{"formula": "RuAsTe", "sg": "P2_1/c", "xc": "r2SCAN meta-GGA", "electronic part of the relative permittivity at the r²SCAN level": 17.90}
{"formula": "Hf3CuGa3", "sg": "C2/m", "xc": "r2SCAN+rVV10", "incompressibility [GPa]": 141}
{"formula": "Sc4AsS2", "sg": "Pnma", "xc": "r2SCAN meta-GGA", "net magnetization [μB/atom]": 0.00}
{"formula": "CaRh2B2C", "sg": "I4/mmm", "xc": "r2SCAN meta-GGA", "ΔHf [eV per atom]": -0.46}
{"formula": "Sr23PtNb4O32", "sg": "Pm", "xc": "r2SCAN meta-GGA", "ρ [g cm⁻³]": 4.96, "cohesive energy (E_coh) [eV per atom]": 5.66}
{"formula": "Ti3W2Re3", "sg": "Immm", "xc": "r2SCAN meta-GGA", "ΔHf [eV per atom]": -0.38}
{"formula": "Pb4(CO3)Br6·H2O", "sg": "P2_1/m", "xc": "r2SCAN+rVV10", "ΔHf [eV per atom]": -1.21}
{"formula": "Hg8Zn3TiTe12", "sg": "P1", "xc": "r2SCAN+rVV10", "ρ [g cm⁻³]": 7.14, "energy above the convex hull of competing phases [meV/atom]": 59, "cohesive energy (E_coh) [eV per atom]": 2.19}
{"formula": "Co3Pb5Si", "sg": "C2/m", "case": "(001)-oriented surface", "xc": "r2SCAN meta-GGA", "remark": "perhaps lowered by a distortion", "surface energy σ [J/m^2]": 0.64}
{"formula": "dipotassium dimolybdate", "sg": "P-1", "xc": "G0W0@r2SCAN", "theoretical smallest vertical QP gap minus fundamental QP gap (G₀W₀ without e–h interaction) [eV]": 0.00}
{"formula": "CuTaO3", "sg": "C2/m", "xc": "r2SCAN, without spin-orbit coupling, over all directions", "electron effective mass m* [mₑ]": 4.12}
{"formula": "Ba4PtTi3O12", "sg": "R-3m", "xc": "DFT (PBEsol)", "elastic shear modulus [GPa]": 57, "modulus of elasticity [GPa]": 150}
{"formula": "YCuTe2", "sg": "P3m1", "xc": "r2SCAN+rVV10", "ΔHf [eV per atom]": -1.05}
{"formula": "Nb2C", "sg": "P-3m1", "case": "dilute Y solute", "xc": "r2SCAN meta-GGA", "heat of solution of yttrium on the niobium sublattice [eV]": 1.39, "solution energy of Y on the Nb site at saturation [eV]": 1.39, "volume change per Y atom substituting for Nb [Å^3]": 7.3, "binding energy E_bind of the Y–vacancy pair (Y on the Nb sublattice) [eV]": 0.76}
{"formula": "SrYCuTe3", "sg": "Cmcm", "xc": "r2SCAN+rVV10", "ρ [g cm⁻³]": 5.87, "energy above the convex hull of competing phases [meV/atom]": -18, "cohesive energy (E_coh) [eV per atom]": 4.41}
{"formula": "YNi2Si2", "sg": "I4/mmm", "case": "(001)-oriented surface, spin polarization neglected", "xc": "r2SCAN meta-GGA", "surface energy σ [J/m^2]": 1.89}
{"formula": "MgSnAsP", "sg": "I2_12_12_1", "xc": "the study of doping limits (r2SCAN, against HSE06's band edges)", "n-type Fermi-level pinning position below the conduction band edge [eV]": -0.07, "E_pin(p-type) − E_VBM [eV]": 0.55}
{"formula": "Cd4GeSe6", "sg": "Cc", "xc": "r2SCAN+rVV10", "theoretical energy band gap [eV]": 1.16, "observed": "band gap = 1.77 eV (single crystal, direct, photocurrent quantum yield spectra)"}
{"formula": "Mn6Zn2CN", "sg": "P4/mmm", "xc": "r2SCAN meta-GGA", "elastic shear modulus [GPa]": 79, "modulus of elasticity [GPa]": 194}
{"formula": "Pd4GeSb", "sg": "Pnma", "xc": "r2SCAN+rVV10", "theoretical energy band gap [eV]": 0.00}
{"formula": "ThAlGe", "sg": "Cmcm", "xc": "r2SCAN meta-GGA", "ΔHf [eV per atom]": -0.61}
{"formula": "WSi", "sg": "P4/nmm", "xc": "RPA on RPBE's orbitals, for r2SCAN's lowest face", "surface energy γ (RPA) [J/m^2]": 2.73}
{"formula": "FePd2", "sg": "I4/mmm", "xc": "r2SCAN meta-GGA", "net magnetization [μB/atom]": 1.30}
{"formula": "ThWSn2", "sg": "Pnma", "case": "(010)-oriented surface", "xc": "r2SCAN+rVV10", "surface energy σ [J/m^2]": 0.99}
{"formula": "SrV2O5", "sg": "Pmmn", "xc": "r2SCAN meta-GGA", "incompressibility [GPa]": 71}
{"formula": "Tb3NS3", "sg": "Pnma", "xc": "r2SCAN+rVV10", "ρ [g cm⁻³]": 6.65, "energy above the convex hull of competing phases [meV/atom]": -1}
{"formula": "Sc2Ni2Sn", "sg": "P4/mbm", "xc": "DFT (PBEsol)", "net magnetization [μB/atom]": 0.00}
{"formula": "Ba3Mg2Bi4", "sg": "C2/m", "xc": "HSE06 hybrid DFT", "theoretical energy band gap [eV]": 0.00}
{"formula": "SrNb2O4", "sg": "Pbcm", "xc": "r2SCAN meta-GGA", "ΔHf [eV per atom]": -2.89}
{"formula": "langasite-type strontium tantalum gallium silicate", "case": "(10-10)-oriented surface", "xc": "r2SCAN meta-GGA", "remark": "with the NH3 split", "energy of adsorption of NH3 at a metal or metalloid ion site [eV]": -1.30}
{"formula": "CdZr6N4", "sg": "Cmcm", "xc": "r2SCAN meta-GGA", "theoretical energy band gap [eV]": 0.00}
{"formula": "FeGa8Si7O28", "sg": "P1", "case": "(10-1)-oriented surface", "xc": "r2SCAN meta-GGA", "surface energy σ [J/m^2]": 0.96}